Within PET-MAD-S 1.6 (machine-learned potential), tetragonal ZnAuAgSiSe₄ (space group I4̄) is found to have a volume per atom of 23.9 Å3/atom.
A sheet of ZnI₂ was studied in MS2, where its hole effective mass mh* harmonically averaged over directions equals 0.479 m0.
Within r²SCAN, orthorhombic Al₃TiTa₄ (space group Fmmm) is found to have a density of 10.47 g/cm3, a mean distance to the closest neighbouring atom of 2.861 Å, a lattice parameter along the a axis of 5.721 Å, a b-axis length of 8.199 Å, a c of 11.53 Å and an average Ta-site bond length (12 nearest neighbors) of 2.880 Å.
monoclinic C₈H₁₂ (space group C2/c) (at 6 GPa) was studied in r2SCAN+D3(BJ), where its d_max from C to its first coordination shell equals 1.522 Å and its (V − V0)/V0 equals -22.14 %.
Within r2SCAN+SOC, hexagonal SnTaSe₂ (space group P6₃/mmc) is found to have a volume per atom of 23.6 Å3/atom.
hexagonal Ni₅Ir (space group P6̄2m) was studied in HSE06 (remark: doubtful), where its volume per atom equals 12.0 Å3/atom.
Ga2SeSTe (space group Cc) (+1.5% shear strain between [010] and [001]) was studied in HSE06, where its calculated minimum vertical band gap equals 2.852 eV, its hole effective mass mh* harmonically averaged over directions equals 0.573 m0 and its median optical excitation energy equals 5.995 eV.
NpSi (space group P21/m) (+4.5% biaxial strain in the (100) plane) was studied in GGA-PBEsol, where its net magnetization equals 0.00 μB per atom.